{"formula": "Ga5AlN2As4", "sg": "P3m1", "xc": "PET-MAD-S 1.6 (machine-learned potential)", "lowest optical phonon at the zone centre (negative if imaginary) [cm⁻¹]": 44.45}
{"formula": "Ag4SnBi", "sg": "F-43m", "xc": "TM", "volume [Å³ per atom]": 20.4}
{"formula": "CdTe", "sg": "R-3m", "xc": "M06-SX", "mean electron mass [electron masses]": 0.16, "experiment": "CdTe (F-43m): electron mass 0.11 m_e (298 K)"}
{"formula": "Hf3VCo4", "sg": "P4/mmm", "case": "-2% biaxial strain in the (001) plane", "xc": "HISS", "net moment [μB per atom]": 0.63}
{"formula": "Hf2W", "sg": "C2/m", "xc": "DFT (PBEsol)", "volume [Å³ per atom]": 19.2}
{"formula": "S", "sg": "C2/c", "case": "(100) in-plane biaxial strain of +1.5%", "xc": "r2SCAN+D3(BJ)", "mean electron mass [electron masses]": 0.83}
{"formula": "BeMg3S4", "sg": "P-43m", "xc": "DFT (r2SCAN)", "energy of formation [eV per atom]": -1.49}
{"formula": "SrRuCuZn", "sg": "R3m", "xc": "DFT (PBEsol)", "lowest optical phonon at the zone centre (negative if imaginary) [cm⁻¹]": 61.51}